DFT results

## monoclinic CoB2O4 (cobalt metaborate) (No. 15)
PBEsol+DMFT results
remark: not the ground state
largest local d moment surviving at long times in the paramagnet: 2.874 μB
largest instantaneous d-shell magnetic moment: 2.896 μB

## hexagonal TiCo3 (No. 194)
PBEsol+DMFT results
largest local d moment surviving at long times in the paramagnet: 0.367 μB
largest instantaneous d-shell magnetic moment: 1.619 μB
mass enhancement m*/m: 1.620

## (11-20) trigonal Ti2NbAl3 surface (No. 164), film thickness 4.5 Å
PBEsol+DMFT results
largest local d moment surviving at long times in the paramagnet: 0.404 μB
largest instantaneous d-shell magnetic moment: 1.763 μB
mass enhancement m*/m: 1.286

## CoPt3, (111) film, about 11 Å thick, with Fe for the outermost Co
PBEsol+DMFT results
largest local d moment surviving at long times in the paramagnet: 2.999 μB
largest instantaneous d-shell magnetic moment: 3.126 μB

## hexagonal Nb2WCN2 (No. 187)
PBEsol+DMFT results
largest local d moment surviving at long times in the paramagnet: 0.088 μB
largest instantaneous d-shell magnetic moment: 1.624 μB

## Ti3Ni4Si4 (C2/m)
PBEsol+DMFT results
largest local d moment surviving at long times in the paramagnet: 0.101 μB
largest instantaneous d-shell magnetic moment: 1.624 μB

## cubic RuO2 (ruthenia) (No. 205)
PBEsol+DMFT results
largest local d moment surviving at long times in the paramagnet: 0.554 μB
largest instantaneous d-shell magnetic moment: 1.683 μB
mass enhancement m*/m: 1.695

## (1 0 0) orthorhombic GdTiO3 surface, film thickness 8.4 Å
PBEsol+DMFT results
largest local d moment surviving at long times in the paramagnet: 0.857 μB
largest instantaneous d-shell magnetic moment: 1.351 μB

## Ti10Si7 (P-31m), Al substituting for Si (12-fold site), 1 in 14
PBEsol+DMFT results
largest local d moment surviving at long times in the paramagnet: 0.206 μB
largest instantaneous d-shell magnetic moment: 1.652 μB

## hexagonal TiMoCN (No. 186)
PBEsol+DMFT results
largest local d moment surviving at long times in the paramagnet: 0.199 μB
largest instantaneous d-shell magnetic moment: 1.727 μB

## monoclinic Na2PdO3 (No. 12), Li(i)^{0}, simulation box of 36 atoms
PBEsol+DMFT results
largest local d moment surviving at long times in the paramagnet: 0.771 μB
largest instantaneous d-shell magnetic moment: 1.198 μB

## NaPdTl2F6 (I4/mmm)
PBEsol+DMFT results
largest local d moment surviving at long times in the paramagnet: 1.672 μB
largest instantaneous d-shell magnetic moment: 1.748 μB
mass enhancement m*/m: 1.179

## trigonal HfMoCN (No. 157), In(Mo) (3-fold site), 1-in-9 replacement
PBEsol+DMFT results
largest local d moment surviving at long times in the paramagnet: 0.109 μB
largest instantaneous d-shell magnetic moment: 1.744 μB

## triclinic cupric tungstate (No. 2), Ca(W), 1-in-4 replacement
PBEsol+DMFT results
remark: not the ground state
largest local d moment surviving at long times in the paramagnet: 0.736 μB
largest instantaneous d-shell magnetic moment: 0.942 μB

## trigonal Ti2CrN3 (No. 164), V(Cr)^{0}, simulation box of 48 atoms
PBEsol+DMFT results
largest local d moment surviving at long times in the paramagnet: 2.323 μB
largest instantaneous d-shell magnetic moment: 2.703 μB

## tetragonal Cs3FeBr5 (No. 140)
PBEsol+DMFT results
largest local d moment surviving at long times in the paramagnet: 3.863 μB
largest instantaneous d-shell magnetic moment: 3.882 μB

## trigonal Sr3Fe2GaO9 (No. 164)
PBEsol+DMFT results
largest local d moment surviving at long times in the paramagnet: 3.349 μB
largest instantaneous d-shell magnetic moment: 3.562 μB

## tetragonal BaLaTi2O6 (No. 123), Sr(Ba), 1-in-4 replacement
PBEsol+DMFT results
largest local d moment surviving at long times in the paramagnet: 0.175 μB
largest instantaneous d-shell magnetic moment: 1.260 μB

## rhombohedral Pt3PdS8 (No. 166)
PBEsol+DMFT results
largest local d moment surviving at long times in the paramagnet: 0.012 μB
largest instantaneous d-shell magnetic moment: 1.008 μB

## Cu3Au-type NbIr3, Cd(Ir), 1-in-24 replacement
PBEsol+DMFT results
largest local d moment surviving at long times in the paramagnet: 0.093 μB
largest instantaneous d-shell magnetic moment: 1.696 μB

## AgFeS2O8 (C2/m), Mn substituting for Fe, 1 in 4
PBEsol+DMFT results
remark: not the ground state
largest local d moment surviving at long times in the paramagnet: 4.747 μB
largest instantaneous d-shell magnetic moment: 4.771 μB

## tetragonal FePt9Ga2 (No. 123), Zn(Ga), 1-in-8 replacement
PBEsol+DMFT results
remark: not the ground state
largest local d moment surviving at long times in the paramagnet: 2.961 μB
largest instantaneous d-shell magnetic moment: 3.091 μB

## orthorhombic LuFeO3 (Pnma)
PBEsol+DMFT results
largest local d moment surviving at long times in the paramagnet: 4.656 μB
largest instantaneous d-shell magnetic moment: 4.688 μB

## (1 1 0) tetragonal Ti2FeCoSb2 surface (No. 122), film thickness 6.2 Å
PBEsol+DMFT results
largest local d moment surviving at long times in the paramagnet: 1.412 μB
largest instantaneous d-shell magnetic moment: 2.090 μB
mass enhancement m*/m: 2.079